DFT results

crystal	symmetry	case	functional	remark	net magnetic moment μ [μ_B/atom]
cubic Ag3Fe	Pm-3m	-	DFT (PBEsol)	not the ground state	0.73
cubic Al3Np	Pm-3m	+3% [110] uniaxial strain	HSE06 hybrid DFT	not the ground state	1.01